Simulation summary

CoSi$_{2}$ (space group Fm$\bar{3}$m), Sb incorporated on the Si sublattice by LAK + defect scattering theory (remark: not checked against measurements) -> dilute-limit defect resistivity per at.% 0.991 μΩ cm per at.%
RhSi (space group Pnma), off-center O on Si's site by RPBE + defect scattering theory (remark: not checked against measurements; only the initial slope, as a whole at.% may add far less) -> average residual resistivity per at.% over crystal directions, dilute limit 318 μΩ cm per at.%
CoSi (space group P2$_{1}$3), Sb incorporated on the Co sublattice by PBEsol + defect scattering theory (remark: not checked against measurements; only the initial slope, as a whole at.% may add far less; may not be converged with the cell's size) -> dilute-limit defect resistivity per at.% 3280 μΩ cm per at.%
Ni$_{3}$Si (space group Pm$\bar{3}$m), Cl interstitial defect by LAK + defect scattering theory (remark: not checked against measurements; a host atom left its site as it relaxed; may not be converged with the cell's size) -> dilute-limit defect resistivity per at.% 81.9 μΩ cm per at.%
OsSi (space group Pm$\bar{3}$m), O incorporated on the Si sublattice by PBEsol + defect scattering theory (remark: not checked against measurements; spin-orbit coupling would change it) -> dilute-limit defect resistivity per at.% 12.2 μΩ cm per at.%
Ag (space group Fm-3m), Cl on Ag's site by PBEsol + defect scattering theory -> dilute-limit defect resistivity per at.% 7.99 μΩ cm per at.%
Nb (space group Im$\bar{3}$m), H interstitial defect by LAK + defect scattering theory -> dilute-limit defect resistivity per at.% 0.781 μΩ cm per at.%
MoSi2 (space group I4/mmm), In on Si's site by r2SCAN + defect scattering theory (remark: not checked against measurements; only the initial slope, as a whole at.% may add far less; may not be converged with the cell's size) -> average residual resistivity per at.% over crystal directions, dilute limit 15.6 μΩ cm per at.%, a-axis residual resistivity per atomic percent in the dilute limit 16.2 μΩ cm per at.%, dilute-limit defect resistivity per at.% for current along c 14.2 μΩ cm per at.%